{"compound": "Cd0.875Pd0.125Se", "space_group": "P6_3mc", "system": "random mixed crystal", "method": "DFT-HSE06", "remark": "The cell didn't keep the structure that is given, since its atoms moved up to 1.1 Å from their sites and it was strained by 9%, so its values are those of a distorted form", "calculated band gap [eV]": 1.00}
{"compound": "(Sr0.65Ca0.35)2CuO3", "space_group": "Immm", "system": "random mixed crystal", "method": "DFT-HSE06", "calculated band gap [eV]": 3.17}
{"compound": "Zn0.625Mg0.375GeP2", "space_group": "I-42d", "system": "random mixed crystal", "method": "DFT-HSE06", "calculated band gap [eV]": 2.01}
{"compound": "Cd0.875Rh0.125Se", "space_group": "P6_3mc", "system": "random mixed crystal", "method": "DFT-HSE06", "calculated band gap [eV]": 0.80}